Simulation summary

cubic TaMn (100) in Pm-3m, non-spin-polarized by DFT-PBEsol -> surface energy σ 3.9 J/m2
Cu3NbTe2Se2 in Cmm2, (110) surface, atoms: as cut by r2SCAN+rVV10 -> ionization energy (IE) calculated with a semilocal XC functional 4.30 eV, CBM depth below vacuum (semi-local functional) 3.21 eV
tetragonal Ti4TaAl3 (100) in I4/mcm by DFT-r2SCAN -> E_vac − EF 3.8 eV
tetragonal KLiO in I4/mmm by DFT-HSE06 -> theoretical electronic band gap 2.9 eV
Mg4Cd11ZnTe16 in I-42m, (312) surface by DFT-r2SCAN -> surface energy σ 0.4 J/m2
orthorhombic MgGa2SiN4 in Pmn2_1 by r2SCAN+U, scaled to measurement -> photoluminescence (PL) emission energy of divalent manganese from r2SCAN with a Hubbard U correction 2.20 eV
chalcopyrite BeGeP2 by HSE06+D3 -> mean atomic volume 17 Å³/atom
mertieite-II (Pd8Sb3) by DFT-r2SCAN -> mean formation energy of a set of vacancies 0.80 eV